Computed values

Calculations on cubic CaTiO$_3$ (Pm$\bar{3}$m, cubic) with DFT-LDA yield a m$_h$* (harmonic average over directions) of 1.249 m_0.
Calculations on SbB$_2$N$_3$ (C2/m, monoclinic) with r2SCAN meta-GGA (remark: doubtful) yield a m$_h$* (harmonic average over directions) of 0.820 m_0.
With DFT-LDA, we obtain for Ga$_7$N$_2$P$_3$As$_2$ (Cm, monoclinic) a m$_h$* (harmonic average over directions) of 0.130 m_0.
Calculations on rhombohedral BaTiO$_3$ (R3m, rhombohedral) (ε$_{biax}$ = -2.4% in the (0001) plane) with DFT-LDA yield a m$_h$* (harmonic average over directions) of 1.104 m_0, an energy relative to the unstrained structure of 18.55 meV/atom and a mean in-plane stress σ$_∥$ (positive = tensile) of -10.17 GPa.